Calculated properties

1. K5AuI4(100) surface (space group I4/mmm), film thickness 9.8 Å: PBEsol surface energy 0.2 J m-2
2. CaRh2Si2(100) surface (space group I4/mmm), film thickness 8.1 Å: HSE06 (remark: doubtful: it includes the strain energy of another functional's geometry) surface energy 1.8 J m-2
3. FeCo4Ni(11-20) surface (space group P3m1), film thickness 7.4 Å: PBEsol surface energy 2.8 J m-2
4. Ta3W4Mo(110) surface (space group P4/mmm), film thickness 11.3 Å: optPBE-vdW (remark: doubtful: it includes the strain energy of another functional's geometry) surface energy 3.0 J m-2
5. Nb5Co(010) surface (space group Cmmm), film thickness 13.3 Å: LDA (remark: doubtful: it includes the strain energy of another functional's geometry) surface energy 2.8 J m-2
6. SrLa4Se5(110) surface (space group I4/mmm), film thickness 12.1 Å: PET-OMAD-S (machine-learned potential) surface energy 0.4 J m-2
7. VMo2 (space group C2/m), (001) surface, 8.7 Å film: PBEsol surface energy 3.1 J m-2
8. Zr4Ta2C5(010) surface (space group C2/m), film thickness 9.7 Å: r2SCAN surface energy 4.0 J m-2
9. BaRuV2O8(10-10) surface (space group P-3m1), film thickness 4.8 Å: PBEsol surface energy 1.4 J m-2
10. Al3PAs2 (space group P63mc), (10-10) surface, 10.3 Å film: vdW-DF-cx (remark: doubtful: it includes the strain energy of another functional's geometry) surface energy 0.9 J m-2
11. Ca2ZnO3(100) surface (space group Immm), film thickness 9.7 Å: vdW-DF3-opt2 (remark: doubtful: it includes the strain energy of another functional's geometry) surface energy 1.6 J m-2
12. Cu8Sn(001) surface (space group I4/mmm), film thickness 7.4 Å: WC (remark: doubtful: it includes the strain energy of another functional's geometry) surface energy 1.7 J m-2
13. Mn3Co3Si2 (space group R3m), (11-20) surface, 3.9 Å film: PBEsol (remark: doubtful: the cells may be in different spin or electronic states, so their differences needn't come from the stated change) surface energy 2.5 J m-2
14. Ba2PbF6(100) surface (space group Immm), film thickness 8.6 Å: HSE06 surface energy 0.4 J m-2
15. Ru5Ni3 (space group P3m1), (11-20) surface, 4.0 Å film: HSE06 (remark: doubtful: it includes the strain energy of another functional's geometry) surface energy 2.5 J m-2
16. In2ZrF6(010) surface (space group C2/m), film thickness 11.6 Å: HSE06 surface energy 0.1 J m-2
17. MgSc2Pt2(100) surface (space group P4/mbm), film thickness 7.5 Å: LDA surface energy 1.9 J m-2
18. BaIrPtGa2(100) surface (space group P4/nmm), film thickness 8.7 Å: r2SCAN-L (remark: doubtful: it includes the strain energy of another functional's geometry) surface energy 0.9 J m-2
19. Ag2AuIn(11-20) surface (space group P3m1), film thickness 9.0 Å: PBEsol surface energy 0.7 J m-2
20. InCrO2(11-20) surface (space group R-3m), film thickness 9.0 Å: LDA (remark: doubtful: it includes the strain energy of another functional's geometry) surface energy 1.7 J m-2
21. Pd2Au6Al(100) surface (space group C2/m), film thickness 21.1 Å: PBEsol surface energy 1.2 J m-2
22. YSc2ZrSb2(100) surface (space group I4mm), film thickness 6.2 Å: HSE12s (remark: doubtful: it includes the strain energy of another functional's geometry) surface energy 1.2 J m-2
23. Ta3B2 (space group P4/mbm), (101) surface, 5.8 Å film: HSE12s (remark: doubtful: it includes the strain energy of another functional's geometry) surface energy 4.0 J m-2
24. HfZrCN(11-20) surface (space group P3m1), film thickness 6.4 Å: HSEsol (remark: doubtful: it includes the strain energy of another functional's geometry) surface energy 3.1 J m-2